Computed values

Formula  Symmetry  Case  Functional  Remark  Result
ZnCd2NiMg2  F222  -  SCAN  -  computed band gap 0.0 eV
HZO (HfZrO4)  I41/a  -  DFT (PBEsol)  -  frequency of the lowest Γ-point optical mode (negative values denote imaginary frequencies) 83.69 cm^-1
Li6NBr3  Fm-3m  -  revTPSS  -  computed smallest valence-to-conduction band gap at the same k-point 2.519 eV
IrCo  P4mm  -  DFT (r2SCAN)  doubtful: it includes the strain energy of another functional's geometry  configurational energy relative to the ordered P4/nmm structure containing 17% unlike pairs 13.91 meV/atom
HfWO5  Pmn21  -2.4% uniaxial strain along [100]  HSE06@PBE  -  computed band gap 2.6 eV
titanium dioxide (TiO2)  P42/mnm  in the SnO2 lattice  DFT (PBEsol)  -  average nearest-neighbor distance 2.057 angstrom; mean Ti-site bond distance (CN = 6) 2.069 angstrom
HfVSe4  P-3m1  -  DFT (LDA)  -  magnetization M 0.2 μB/atom
Rb2PdBr4  P4/mmm  -  DFT (PBE)  -  computed smallest valence-to-conduction band gap at the same k-point 1.266 eV